Computed values

Q: What does ωB97M-V//ωB97X-D3(BJ) give for the gas-phase abstraction Ru(PhEt)(chd) + CH3 → Ru(cyclo[CH2CHCHCHCHCH])(PhEt) + CH4 (PhEt: ethylbenzene, chd: 1,3-cyclohexadiene) (remark: this method missed its lab check on activation energies)?
A: The activation enthalpy at 298 K relative to the separated reactants on the doublet surface is 31.9 kJ mol⁻¹.

Q: What does r²SCAN give for H interstitial defect in a low-density amorphous InGaZnO4 network (5.24 g cm⁻³) (charge: 0, H–Zn bond: 1.74 Å, nearest O to H: 2.22 Å) (remark: a learned potential made the glass)?
A: The H Bader charge is -0.07 e.

Q: What does CCSD(T)//ωB97X-D3(BJ) give for the gas-phase electron-impact dissociative ionization AlCl2(AsH3) + e⁻ → Cl⁺ + AlCl(AsH3) + 2e⁻ (remark: not checked against measurements)?
A: The thermochemical threshold at 0 K is 16.20 eV.

Q: What does r²SCAN give for an In atom (bonded to 7 O; to 5 O without the defect; 3.30 Å from the defect) at interstitial H (charge -1; as a hydroxyl; nearest metals Ga at 2.5 Å, In at 2.7 Å, In at 3.0 Å, In at 3.0 Å and In at 3.3 Å) in amorphous multicomponent oxide with In, Ga and Zn cations in a mole ratio of 3:1:1 (remark: such values missed their lab check, which had only other elements; a learned potential made the glass; it may ionize in a larger cell; metals trap two of the electrons, and in HSE06 such forms are almost never as stable as charge +1; includes a lasting rearrangement of the glass; the sign means little, as η is near 1)?
A: The C_Q(¹¹⁵In) is -229 MHz and the η (EFG) is 0.90.

Task: estimate the r2SCAN+rVV10 result for SiCl4 adsorbed on low-cristobalite SiO2(101) with a surface F density of 4.9 nm⁻² (molecular adsorption, coverage 0.61 nm⁻²).
Answer: shortest nonbonded distance from Cl of the adsorbed species to Si of the substrate surface 3.69 Å and largest Δd(Si-Cl) on adsorption 0.010 Å

Task: estimate the transition-state theory on ωB97M-V//r2SCAN+rVV10 result for bis(diethylamino)silane adsorbed on amorphous Si3N4 with 4.3 NH2 and 4.3 NH per nm² (2.33 nm² cell, gas at 10 Pa) (remark: not checked against measurements; one patch of a glass that a learned potential made; the slab has a lower form).
Answer: log10 θeq of the intact molecule at 250 °C, neglecting reactions -5.9

Task: estimate the r²SCAN result for tantalum at the coincidence-lattice interface of molybdenum (110) with the nitrogen-terminated (111) face of TiN (A = 0.98 nm² per solute, coincidence lattice of 14:13 surface meshes, azimuthal rotation 0.8°, TiN strained by 0.2% and -2.7%) (remark: this method missed its lab check; an idealized interface, with no sites tried inside the TiN; the fracture surfaces are metastable).
Answer: solute-induced change in the work of separation per solute atom in the Rice-Wang model, solute on the Mo side after fracture (negative = embrittling) 0.58 eV and ΔW_sep per unit area, solute staying with the Mo slab on separation 0.09 J/m2

Task: estimate the PBEsol ΔSCF on r2SCAN geometries result for a Hf atom (bonded to 7 O at 1.98 to 2.62 Å; 3.5 Å into the amorphous HfO2 from the electrode's outer plane) in a stack of TaN(001)/amorphous HfO2/TaN(001) (remark: atoms' shifts narrowly missed their lab check; one small model of the interface; a final state screened by an electron from the metal, up to 1 eV under the poorly screened one; the oxide's binding energies are probably too high).
Answer: Hf 4f binding-energy shift from gaseous HfF4 (Fermi-level reference for the solid, vacuum-level reference for the gas) -7.97 eV

Task: estimate the r2SCAN+rVV10 result for the reaction Si-CH3 + HF → Si-F + CH4 of one molecule with one Si-CH3 bond in methylated silica glass (SiCOH) with three Si atoms for every two methyl groups (simulation cell Si27C18O45H54) (saddle-point configuration for a single 1.83 Å bond chosen for a low saddle-point energy, nearest neighbours 3 O and 1 C for the attacked Si, 3 H and 1 Si for the leaving C, angles to the bond at the latter 109°, 110° and 113°) (remark: the glass is a bond-switching model).
Answer: partial charge of the attacked silicon from Bader analysis 3.20 e, net atomic charge of the leaving C from Bader analysis -0.73 e, QTAIM charge of the molecule's F atom -0.80 e and Bader charge on the transferred H atom 0.45 e

Q: What does r2SCAN with spin–orbit coupling + Boltzmann transport with a constant mean free path give for hcp elemental cadmium (DFT-r2SCAN optimised crystal structure) (remark: the same calculation in r2SCAN missed its lab check; the mean Hall coefficient's sign depends on the scattering that is assumed)?
A: The ordinary low-field Hall coefficient RH for B ∥ a at 295 K (negative for electrons) is -0.106 ×10⁻¹⁰ m³/C, the low-field ordinary Hall coefficient RH at 295 K for B ∥ c is 4.69 ×10⁻¹⁰ m³/C and the ordinary ⟨RH⟩ (295 K, B → 0, orientation average) is 1.49 ×10⁻¹⁰ m³/C.

Q: What does r2SCAN + transition-state theory with r2SCAN vibrations give for Vac_{Si} in vanadium disilicide (VSi2) in P6222 (remark: this method missed its lab check on diffusion in compounds)?
A: The log10 of the defect diffusion coefficient along the c axis in cm²/s at 300 °C is -9.4.

Q: What does DD-PBE0 on HSE06 geometries give for Mo on Hf's site in monoclinic HfO2 in P21/c (charge +1, spin 1/2, about C1 symmetry)?
A: The net unpaired spin on all hafnium atoms combined is 0.02 electrons, the net unpaired spin on all molybdenum atoms combined is 0.82 electrons and the net unpaired spin on all oxygen atoms combined is 0.16 electrons.